Simulation summary

With HSE06, we obtain for Y2ZnPd3 in R-3m a ΔHf of -0.89 eV atom⁻¹.
Calculations on Ti3CuAl2 in P3m1 with PET-OMat-S (machine-learned potential) yield a ΔHf of -0.06 eV atom⁻¹.
With r²SCAN, we obtain for YZrSnC in P63mc a ΔHf of -0.82 eV atom⁻¹.
With LDA, we obtain for Ag4Cd in Immm (remark: doubtful: it includes the strain energy of another functional's geometry) a ΔHf of -0.01 eV atom⁻¹.
With PBEsol, we obtain for ZrTiSn in P4/nmm a ΔHf of -0.51 eV atom⁻¹.
With MACE-MPA-0 (machine-learned potential), we obtain for W2NiPt in Pmmm a ΔHf of -0.07 eV atom⁻¹.
Calculations on NaLaRuH6 in F-43m with LDA (remark: doubtful: it includes the strain energy of another functional's geometry) yield a ΔHf of -0.64 eV atom⁻¹.
Calculations on Ga2Al3P4As in Imm2 with LDA yield a ΔHf of -0.49 eV atom⁻¹.
Calculations on TiRu2RhAl2 in Cmmm with PET-OMAD-S (machine-learned potential) yield a ΔHf of -0.85 eV atom⁻¹.
Calculations on CuNi4Zn5 in P4/mmm with MACE-MPA-0 (machine-learned potential) yield a ΔHf of -0.21 eV atom⁻¹.
Calculations on Rb3ClBr2 in P-3m1 with HSE06 yield a ΔHf of -1.97 eV atom⁻¹.
Calculations on WAl3 in P4/mmm with PET-OMat-S (machine-learned potential) yield a ΔHf of 0.05 eV atom⁻¹.
Calculations on AlGa2As2Sb in P3m1 with SCAN yield a ΔHf of -0.29 eV atom⁻¹.
With RPA@r2SCAN, we obtain for AlN (aluminum nitride) in P63/mmc a ΔHf of -1.28 eV atom⁻¹. As measured, AlN (hexagonal, P63mc) has a formation enthalpy of -318.6 kJ/mol.
With WC, we obtain for CaPdNiP2 in I-4m2 a ΔHf of -0.90 eV atom⁻¹.
With PBEsol, we obtain for Sr3Lu4O9 in R32 a ΔHf of -3.27 eV atom⁻¹.
With PBEsol, we obtain for In3GaP2Sb2 in Cm a ΔHf of -0.11 eV atom⁻¹.
Calculations on Sn3Ge2Si3 in P3m1 with OFR2 yield a ΔHf of 0.17 eV atom⁻¹.
With r²SCAN, we obtain for Ag4CuNCl2 in Immm a ΔHf of -0.02 eV atom⁻¹.
Calculations on SrPtZn in P4/nmm with LDA (remark: doubtful: it includes the strain energy of another functional's geometry) yield a ΔHf of -0.64 eV atom⁻¹.
Calculations on WRu2Cu in P4/mmm with r²SCAN yield a ΔHf of 0.24 eV atom⁻¹.
Calculations on TlSiTe3 in P-31m with r2SCAN+SOC (remark: doubtful: it includes the strain energy of another functional's geometry) yield a ΔHf of -0.11 eV atom⁻¹.
With PET-MAD-S 1.6 (machine-learned potential), we obtain for CsRbLi4Br6 in C2/m a ΔHf of -1.93 eV atom⁻¹.
With LDA, we obtain for Cu2SiSe3 in Imm2 a ΔHf of -0.28 eV atom⁻¹.